a-InGaZnO (In:Ga:Zn = 2:1:3), O atom (bonded to 3 In; 3.62 Å from the defect) at interstitial H (charge +1; as a hydroxyl; nearest metals In at 2.5 Å, In at 2.6 Å, Ga at 2.6 Å, Zn at 2.7 Å and In at 2.7 Å)
functional: LAK on r²SCAN geometries
remark: such values missed their lab check; a learned potential made the glass
¹⁷O NMR quadrupolar coupling parameter C_Q: 4.98 MHz

a-InGaZnO (In:Ga:Zn = 1:4:1), O atom (bonded to 1 In and 2 Ga; 2.59 Å from the defect) at an O vacancy holding one H (charge -1; as H on metal; the missing O was bonded to 1 In and 3 Ga; nearest metals Ga at 1.8 Å, Ga at 2.0 Å, In at 2.5 Å, Ga at 2.5 Å and Ga at 3.1 Å)
functional: LAK on r²SCAN geometries
remark: such values missed their lab check; a learned potential made the glass; metals trap two of the electrons, and in HSE06 such forms are almost never as stable as charge +1
¹⁷O NMR quadrupolar coupling parameter C_Q: 5.22 MHz

amorphous In-Ga oxide (In:Ga = 1:2), O atom (bonded to 1 In and 2 Ga; 3.71 Å from the defect) at an O vacancy holding one H (charge -1; as H on metal; the missing O was bonded to 1 In and 3 Ga; nearest metals Ga at 1.7 Å, Ga at 1.9 Å, Ga at 2.2 Å, In at 2.5 Å and Ga at 3.4 Å)
functional: r²SCAN
remark: such values missed their lab check; a learned potential made the glass; it may ionize in a larger cell; metals trap two of the electrons, and in HSE06 such forms are almost never as stable as charge +1
¹⁷O NMR quadrupolar coupling parameter C_Q: 5.39 MHz
ηQ: 0.61

amorphous InZnO_x (In/Zn = 2/1), O atom (bonded to 1 In and 3 Zn; 3.26 Å from the defect) at interstitial H (charge -1; as a hydroxyl; nearest metals Zn at 2.3 Å, Zn at 2.4 Å, Zn at 2.7 Å, In at 2.7 Å and In at 3.0 Å)
functional: LAK on r²SCAN geometries
remark: such values missed their lab check; a learned potential made the glass; it may ionize in a larger cell; metals trap two of the electrons, and in HSE06 such forms are almost never as stable as charge +1
¹⁷O NMR quadrupolar coupling parameter C_Q: 2.63 MHz

amorphous InGaO_x (In/Ga = 1/5), O atom (bonded to 2 In and 2 Ga at 1.88 to 2.42 Å), quenched sample no. 6, free of defects
functional: r²SCAN
remark: such values missed their lab check; a learned potential made the glass
¹⁷O NMR quadrupolar coupling parameter C_Q: 3.54 MHz
ηQ: 0.75

amorphous InGaZnO4 (a-InGaZnO4), O atom (bonded to 2 Ga and 1 Zn; 3.40 Å from the defect) at an O vacancy holding one H (charge -1; as H on metal; the missing O was bonded to 1 In and 2 Ga; nearest metals Ga at 1.7 Å, Ga at 1.8 Å, In at 2.4 Å, Zn at 2.8 Å and Zn at 3.2 Å)
functional: r²SCAN
remark: such values missed their lab check; a learned potential made the glass; metals trap two of the electrons, and in HSE06 such forms are almost never as stable as charge +1
¹⁷O NMR quadrupolar coupling parameter C_Q: 4.37 MHz
ηQ: 0.22

a-InGaZnO (In:Ga:Zn = 2:3:1), O atom (bonded to 2 In and 1 Ga; 3.47 Å from the defect) at interstitial H (charge +1; as a hydroxyl; nearest metals Ga at 2.6 Å, Zn at 2.6 Å, In at 2.7 Å, In at 2.7 Å and In at 2.7 Å)
functional: r²SCAN
remark: such values missed their lab check; a learned potential made the glass; the structure isn't a minimum in HSE06; includes a lasting rearrangement of the glass
¹⁷O NMR quadrupolar coupling parameter C_Q: 4.40 MHz
ηQ: 0.37

amorphous In-Ga oxide (In:Ga = 2:1), O atom (bonded to 2 In and 1 Ga; 3.40 Å from the defect) at interstitial H (charge -1; as H on metal; nearest metals In at 1.8 Å, In at 2.0 Å, Ga at 2.4 Å, Ga at 3.3 Å and Ga at 3.6 Å)
functional: LAK on r²SCAN geometries
remark: such values missed their lab check; a learned potential made the glass; usually not the lowest form at this charge
¹⁷O NMR quadrupolar coupling parameter C_Q: 4.84 MHz

amorphous Ga-Zn oxide (Ga:Zn = 5:1), O atom (bonded to 1 Ga and 2 Zn; 3.92 Å from the defect) at interstitial H (charge +1; as a hydroxyl; nearest metals Ga at 2.3 Å, Zn at 2.3 Å, Ga at 2.6 Å, Ga at 2.7 Å and Ga at 2.8 Å)
functional: LAK on r²SCAN geometries
remark: such values missed their lab check; a learned potential made the glass; includes a lasting rearrangement of the glass
¹⁷O NMR quadrupolar coupling parameter C_Q: 4.95 MHz

amorphous GaZnO_x (Ga/Zn = 1/1), O atom (bonded to 2 Ga and 2 Zn; 2.67 Å from the defect) at interstitial H (charge -1; as H on metal; nearest metals Ga at 1.6 Å, Zn at 2.1 Å, Ga at 2.9 Å, Zn at 3.0 Å and Zn at 3.3 Å)
functional: r²SCAN
remark: such values missed their lab check; a learned potential made the glass; usually not the lowest form at this charge; the sign means little, as η is near 1
¹⁷O NMR quadrupolar coupling parameter C_Q: -3.14 MHz
ηQ: 0.95

amorphous Ga-Zn oxide (Ga:Zn = 2:1), O atom (bonded to 2 Ga and 1 Zn at 1.85 to 1.90 Å) (the higher in coupling of 2 such), defect-free, quenched sample 3
functional: r²SCAN
remark: such values missed their lab check; a learned potential made the glass
¹⁷O NMR quadrupolar coupling parameter C_Q: 5.74 MHz
ηQ: 0.15